TaMoSe4 (space group P-3m1) by r2SCAN+D3(BJ) → N(E) within ~0.4 eV of E_F 0.327 states/eV per atom
PdTiMoS6 (space group Cm) by optB88-vdW → N(E) within ~0.4 eV of E_F 0.240 states/eV per atom
WMoGe2Si2 (space group P4mm) by DFT (PBE) → N(E) within ~0.4 eV of E_F 0.188 states/eV per atom
NiCu (space group P4/nmm) by DFT (PBEsol) → N(E) within ~0.4 eV of E_F 0.956 states/eV per atom, DOS spin polarization near E_F -39.02 %, max. atomic spin moment m_s 0.395 μB
fcc Al, point defect O_i^0, periodic cell with 27 atoms by PBE+D3(BJ) → N(E) within ~0.4 eV of E_F 0.387 states/eV per atom
LaZn3Pb2 (space group P6/mmm) by r2SCAN meta-GGA (remark: doubtful) → N(E) within ~0.4 eV of E_F 0.481 states/eV per atom
hexagonal Pd2Ge (space group P-62m) by DFT-LDA → N(E) within ~0.4 eV of E_F 0.224 states/eV per atom
ordered Sn0.25Ge0.75 (space group Fmm2) by AM05 → N(E) within ~0.4 eV of E_F 0.074 states/eV per atom
ordered Si0.5Sn0.5 (space group P1) by r2SCAN meta-GGA → N(E) within ~0.4 eV of E_F 0.067 states/eV per atom
HfZrTiN3 (space group C2) by r2SCAN meta-GGA → N(E) within ~0.4 eV of E_F 0.394 states/eV per atom
NaAgSc2Te2Se2 (space group P4/mmm) by DFT (PBEsol) → N(E) within ~0.4 eV of E_F 0.282 states/eV per atom, enthalpy of mixing ΔH_mix from the P4/mmm end members NaAgSc2Te4 and NaAgSc2Se4 23.09 meV per atom
211 MAX phase V2AlC by r2SCAN meta-GGA → N(E) within ~0.4 eV of E_F 0.531 states/eV per atom
W4Ge3Si5 (space group Amm2), neutral W vacancy (next to 6 Ge and 4 Si), 24-atom cell by r2SCAN meta-GGA → N(E) within ~0.4 eV of E_F 0.203 states/eV per atom
SrYTiB2O7 (space group R3) by revTPSS (remark: doubtful) → N(E) within ~0.4 eV of E_F 0.230 states/eV per atom, DOS spin polarization near E_F 96.60 %
Sc6GaTe2 (space group P-62m) by DFT (PBE) → N(E) within ~0.4 eV of E_F 1.099 states/eV per atom
θ-Al2Cu (space group I4/mcm) by AM05 → N(E) within ~0.4 eV of E_F 0.341 states/eV per atom
LaRu2Si2 (space group I4/mmm), point defect As_Si, 1 of 10 replaced by r2SCAN meta-GGA → N(E) within ~0.4 eV of E_F 0.425 states/eV per atom
Mn2PtNi5 (space group P4/mmm), point defect Cu_Ni (next to 4 Mn and 8 Ni), Cu doping level: 20% by WC → N(E) within ~0.4 eV of E_F 0.929 states/eV per atom, DOS spin polarization near E_F 15.83 %, total spin moment m_s of the cell 8.985 μB, max. atomic spin moment m_s 3.314 μB
Ru2Cu3Al5 (space group C2/m), Ge substituting for Al (next to 6 Al, 4 Cu and 4 Ru), 20% Ge by DFT (PBEsol) → N(E) within ~0.4 eV of E_F 0.294 states/eV per atom
TaWTe4 (space group P-6m2), point defect V_Te^0 (next to 3 Ta), periodic cell with 24 atoms by RPBE (remark: doubtful) → N(E) within ~0.4 eV of E_F 0.380 states/eV per atom
ZrSe (space group P6_3/mmc), point defect Pb_Zr, 1 of 18 replaced by DFT (PBE) → N(E) within ~0.4 eV of E_F 0.473 states/eV per atom
ScTiN2 (space group P3m1) by MS2 → N(E) within ~0.4 eV of E_F 0.262 states/eV per atom
W3MoGeSi7 (space group I4mm) by DFT (PBE) → N(E) within ~0.4 eV of E_F 0.157 states/eV per atom
Heusler MnFe2Al (space group Fm-3m) by DFT (PBEsol) (remark: not the ground state) → N(E) within ~0.4 eV of E_F 0.853 states/eV per atom, DOS spin polarization near E_F 73.92 %, max. atomic spin moment m_s 2.113 μB
NbSeTe (space group P3m1), neutral Se vacancy (site 3 of 4), 36-atom cell by rev-vdW-DF2 → N(E) within ~0.4 eV of E_F 0.672 states/eV per atom
Zr2AlN MAX phase, point defect B_N, 1 of 8 replaced by DFT (PBE) → N(E) within ~0.4 eV of E_F 0.380 states/eV per atom
GaAl2 (space group P-3m1) by DFT (PBEsol) (remark: doubtful) → N(E) within ~0.4 eV of E_F 0.316 states/eV per atom
L21 VCo2Sn by WC → N(E) within ~0.4 eV of E_F 1.053 states/eV per atom, DOS spin polarization near E_F 29.24 %, max. atomic spin moment m_s 1.000 μB
Ru4IrCu3Al6 (space group Amm2), point defect Ga_Al (site 3 of 6), Ga doping level: 8.33% by optB88-vdW → N(E) within ~0.4 eV of E_F 0.472 states/eV per atom
WReO6 (space group Fm-3m), point defect Nb_W, 1 of 4 replaced by r2SCAN meta-GGA (remark: doubtful) → N(E) within ~0.4 eV of E_F 0.137 states/eV per atom
Ni4AgCuSn2 (space group P4/mmm) by BLYP → N(E) within ~0.4 eV of E_F 0.527 states/eV per atom
WSiC2 (space group P3m1), point defect V_W^0 (site 2 of 3), periodic cell with 48 atoms by r2SCAN+D3(BJ) → N(E) within ~0.4 eV of E_F 0.327 states/eV per atom